Compound & Space group & Case & Functional & Remark & Result \\
\hline
BiGaN2 & P-4m2, No. 115 & - & WC & - & density of electronic states g(E) within roughly 0.2 eV on either side of the Fermi level 0.225 states/eV per atom; mean Fermi speed 3.802 10⁵ m/s \\
D022 NbAl3 & I4/mmm, No. 139 & external pressure of 15 GPa & PBE & doubtful & density of electronic states g(E) within roughly 0.2 eV on either side of the Fermi level 0.117 states/eV per atom \\
PtCuAl4 & I422 & - & r2SCAN & - & density of electronic states g(E) within roughly 0.2 eV on either side of the Fermi level 0.362 states/eV per atom; direction-averaged ωp 6.943 eV; Drude plasma frequency for light polarized in the basal plane 7.197 eV; Drude plasma frequency for light polarized along c 6.405 eV; mean ρ0 × λ over crystal directions 9.771 10⁻¹⁶ Ω m²; bulk resistivity × MFP, basal plane 9.502 10⁻¹⁶ Ω m² \\
B2 ScCu & - & - & LDA & - & density of electronic states g(E) within roughly 0.2 eV on either side of the Fermi level 0.665 states/eV per atom; mean Fermi speed 4.838 10⁵ m/s \\
γ-TiAl & P4/mmm, No. 123 & external pressure of 8 GPa & PBE & - & density of electronic states g(E) within roughly 0.2 eV on either side of the Fermi level 0.861 states/eV per atom; mean Fermi speed 3.823 10⁵ m/s; direction-averaged ωp 5.136 eV; Drude plasma frequency for light polarized in the basal plane 5.302 eV; Drude plasma frequency for light polarized along c 4.787 eV; mean ρ0 × λ over crystal directions 8.264 10⁻¹⁶ Ω m² \\
Zr2Ni & I4/mcm, No. 140 & +2.4% strain along [100], no Poisson relaxation & LDA & - & density of electronic states g(E) within roughly 0.2 eV on either side of the Fermi level 1.074 states/eV per atom \\
CdAu5 & F-43m & - & r2SCAN & - & density of electronic states g(E) within roughly 0.2 eV on either side of the Fermi level 0.227 states/eV per atom \\
CdTe & P6_3/mmc, No. 194 & - & PBEsol & - & density of electronic states g(E) within roughly 0.2 eV on either side of the Fermi level 0.246 states/eV per atom; mean Fermi speed 4.870 10⁵ m/s; energy relative to zinc blende 154.8 meV/atom \\